DFT results

Task: estimate the r2SCAN result for a ZrSi2-type Ge2Lu(010) slab.
Answer: E_surf 1.07 J/m2

Q: What does r²SCAN+rVV10 give for a BiMg3Sb(10-12) slab (P3m1)?
A: The E_surf is 0.54 J/m2.

Q: What does r2SCAN give for a CaMgP2Pt2(120) slab (Pmc21)?
A: The E_surf is 1.12 J/m2.

Task: estimate the r2SCAN result for a LuRh2Tl(331) slab (Fm-3m).
Answer: E_surf 1.49 J/m2

Task: estimate the r²SCAN+rVV10 result for an Ag4Se5Sn(101) slab (I4/m).
Answer: E_surf 0.57 J/m2

Task: estimate the r2SCAN result for the (10-1) surface of Cu8In7VSe8S8 (C2).
Answer: E_surf 0.53 J/m2

Q: What does r2SCAN give for an AuDyPdSi2(213) slab (I-4m2)?
A: The E_surf is 1.43 J/m2.

Task: estimate the r²SCAN+rVV10 result for an Ag2HgSe4Si(001) slab (I-42m).
Answer: E_surf 0.34 J/m2

Q: What does r²SCAN+rVV10 give for an Ag2GaInS4(121) slab (I-4)?
A: The E_surf is 0.69 J/m2.

Q: What does r2SCAN give for a Be2PtTa2(310) slab (P4/mbm)?
A: The E_surf is 3.22 J/m2.

Q: What does r2SCAN give for an AgKO6P2(010) slab (P21/c)?
A: The E_surf is 0.34 J/m2.

Task: estimate the r²SCAN+rVV10 result for the (21-30) surface of SrCoOS (P63mc).
Answer: E_surf 0.93 J/m2